{"formula": "solid Gd(hmds)(C10H9)2 (C10H9 has SMILES Cc1cc2cccc[c-]2c1)", "case": "molecular crystal, sp. gr. P21/c, Z(primitive) = 4", "xc": "PBE0-D4//rev-vdW-DF2", "remark": "the same calculation in rev-vdW-DF2 missed its lab check on differences between like compounds", "static energy of sublimation ΔE_sub, phonons and molecular vibrations excluded [kJ/mol]": 129.5, "estimated sublimation enthalpy ΔH_sub at 298 K (static ΔE_sub − 2RT) [kJ/mol]": 124.6, "ΔE_disp (D4 part of the static sublimation energy) [kJ/mol]": 154.4}
{"formula": "solid Tb(C5Me5)2(allyl)", "case": "molecular crystal, space group I-4, 4 formula units per primitive cell", "xc": "PBE0-D4//rev-vdW-DF2", "remark": "the same calculation in rev-vdW-DF2 missed its lab check on differences between like compounds", "static energy of sublimation ΔE_sub, phonons and molecular vibrations excluded [kJ/mol]": 106.3, "estimated sublimation enthalpy ΔH_sub at 298 K (static ΔE_sub − 2RT) [kJ/mol]": 101.3, "ΔE_disp (D4 part of the static sublimation energy) [kJ/mol]": 121.3}